DFT results

compound, space group, system, method, volume [Å³/atom]
Be1 Cd1 O2, I4̄2d, at 1.5 GPa, SOGGA, 10.2
Ag1 S1 Se1 Y1, Cmm2, -, PBEsol, 22.2
nickel digermanide (NiGe₂), Pnnm, -, SG4, 15.0
Ag1 K1 O2, Pmmm, -, PBEsol, 15.5
Al1 Bi1 Cs1 H1, P3m1, -, SCAN0, 29.7
BaTa2O6, P-31m, -, BLYP, 16.6
Mo1 Nb2 Ta1, C2/m, -, HSE06, 17.2
Mg2ZrS3O, Cm, -, TM, 20.4
Al1 As4 B1 In2, Amm2, -, LDA, 22.3
Sc1 Y1 Zn4, C2/m, -, PBEsol, 17.6
Ag2 S2 Sn1 Te2 Zn1, Fmm2, -, r2SCAN0+SOC, 27.1
C1 Hf2, P3̄1m, -, HSE06, 16.2